{"formula": "Al(CH3) adsorbed on Al/Rh-terminated RhAl(110) precovered with 5.9 P per nm²", "case": "1.01 nm² cell", "xc": "rev-vdW-DF2", "remark": "the surface itself rearranges", "d(Al_ads–P_surf), shortest [Å]": 2.43, "d(Al_ads–Rh_surf), shortest [Å]": 2.68, "shortest bond from adsorbate Al to surface Al [Å]": 2.87, "Al–C bond distance in the adsorbate [Å]": 1.97, "C–H bond distance in the adsorbate [Å]": 1.10}